Calculated properties

Compound  Space group  Case  Method  Remark  Result
stannite copper cadmium germanium selenide  I-42m  Sn substituting for Ge (Sn_Ge), 1 in 8  HSE06  doubtful: it includes the strain energy of another functional's geometry  substitution energy E_sub -0.18 eV
tetragonal CuGaIrZn  I-4m2  -  r²SCAN  -  heat of formation -0.26 eV atom⁻¹
TiTaGe  I4/mmm  (001) surface, 7.1 Å film  HSE06  doubtful: it includes the strain energy of another functional's geometry  surface energy per unit area 1.57 J/m2
tetragonal FeGa4Rh5  P4/mmm  (110) slab, 4.2 Å film  r2SCAN+rVV10  -  surface energy per unit area 2.00 J/m2